Calculated properties

delafossite copper indium oxide (under +3% shear between [11̄00] and [112̄0]) was studied in HSE06 (remark: doubtful: the k-points may have missed a band edge, or a crossing of bands), where its calculated E_gap equals 1.69 eV.

Within BEEF-vdW, CsRbSn2O3 (R-3m) is found to have a median energy of optical excitations of 4.522 eV.

C2 Co1 Gd1 (Cc, monoclinic) was studied in HSE06, where its calculated E_gap equals 0.00 eV.

Within SCAN+rVV10, BAl3AsSb3 (P3m1) is found to have a calculated E_gap of 0.00 eV.

half-Heusler ZrPdPb (F-43m) was studied in GLLB-SC, where its hole eff. mass (directional harmonic avg.) equals 0.478 m₀.

Within OFR2, Cu2 Ni3 Sn2 (C2/m, monoclinic) is found to have an electronic DOS in a window of about ±0.2 eV centered on the Fermi energy of 0.589 states/eV per atom.

Within PBEsol+DMFT, MgCdCu2O4 (Cmmm) is found to have a largest long-lived d-shell local moment in the paramagnetic state of 0.930 μB and a maximum short-time (τ = 0) d-shell moment of 0.967 μB.

B2 MnPd (Pm-3m) (-3% biaxial strain in the (111) plane) was studied in PBEsol (remark: not the ground state), where its cell length a equals 3.032 Å, its density equals 9.628 g/cc, its average nearest-neighbor distance equals 2.594 Å, its shortest Mn nearest-neighbour distance equals 2.594 Å, its distance from manganese to the furthest atom in its first coordination sphere equals 2.719 Å and its strain perpendicular to the (111) plane equals 2.308 %. In the lab, unstrained MnPd (β, CsCl type, Pm-3m) shows a = 3.16 Å (approximate).